Calculated properties

Calculations on Sc5Au4In (P4/mmm) with PET-MAD-S 1.6 (machine-learned potential) yield a lowest Γ-point phonon frequency excluding acoustic modes (imaginary reported as negative) of 35.57 1/cm. Calculations on Mg$_{2}$IrSi$_{2}$ (P4/mbm) with DFT-PBEsol yield a lowest Γ-point phonon frequency excluding acoustic modes (imaginary reported as negative) of 54.48 1/cm. With DFT-PBEsol, we obtain for NbGa (I41/amd) a lowest Γ-point phonon frequency excluding acoustic modes (imaginary reported as negative) of 61.33 1/cm. Calculations on Zr2Ag3 (P4/nmm) with DFT-PBEsol yield a lowest Γ-point phonon frequency excluding acoustic modes (imaginary reported as negative) of 56.40 1/cm.